Simulation summary

We ran HSE06 on K5H4F in R-3m and found that its calculated smallest direct gap is 4.752 eV.
We ran HISS on SnTiS2Se2 in Pm (pressure: 2 GPa) (remark: doubtful) and found that its calculated smallest direct gap is 1.176 eV.
When Cs2TiF4Cl2 in C2/m (at 2 GPa) is calculated with HISS, the calculated smallest direct gap is 5.603 eV.
We ran r²SCANh on AlGa2B3N2P4 in Cm (-0.75% biaxial strain parallel to (001)) and found that its calculated smallest direct gap is 0.965 eV.